Simulation summary

## LaPd6In6 (Immm)
r2SCAN results
free-carrier plasma energy without interband screening: 3.42 eV
lowest principal unscreened plasma frequency: 2.75 eV
position of the lowest plasmon resonance: 11.99 eV
LSPR quality factor −ε′/ε″ (λ = 633 nm): 0.20
solar absorptance of an opaque sample: 37 %
visible transmittance T_vis at a film thickness of 10 nm: 26 %

## Ca2AgGa (Fm-3m)
r2SCAN results
free-carrier plasma energy without interband screening: 5.51 eV
position of the lowest plasmon resonance: 11.05 eV
LSPR quality factor −ε′/ε″ (λ = 633 nm): 0.41
solar absorptance of an opaque sample: 34 %
visible transmittance T_vis at a film thickness of 10 nm: 45 %
mean imaginary dielectric constant ε₂ due to interband transitions at wavelengths of 800 to 2500 nm: 19